crystal	symmetry	case	theory	lowest optical phonon at the zone centre (negative if imaginary) [cm⁻¹]
Mg2B	P42/mnm	-	PET-MAD-S 1.6 (machine-learned potential)	36.49
marcasite-type RuAs2	Pnnm	+0.5% uniaxial strain along [010]	SevenNet-0 (machine-learned potential)	64.24